Simulation summary

| Compound | Space group | Case | Functional | WF [eV] |
|---|---|---|---|---|
| MoCo5 | P-62m | (10-10) surface, 7.5 Å film | HSE06 | 4.62 |